Computed values

With r2SCAN molecular dynamics, we obtain for the recoil ejection of NH from the surface of β-Si3N4(0001) with 6.0 F and 6.0 NH per nm² (kick 50° from the outward normal at a random open azimuth to the group NH as a whole, which has 2 N-Si bonds to the surface and whose N lies 1.32 Å below the highest atom, 1.50 nm² cell at 0 K, one trajectory after a recoil of 11.63 eV) an outward z-displacement of NH at time 7.16 fs of 0.52 Å, an outward z-displacement of NH at time 19.71 fs of 1.01 Å, an outward z-displacement of NH at time 43.71 fs of 1.51 Å, an outward z-displacement of NH at time 64.84 fs of 2.02 Å, an outward z-displacement of NH at time 80.56 fs of 2.52 Å and an outward z-displacement of NH at time 94.06 fs of 3.04 Å.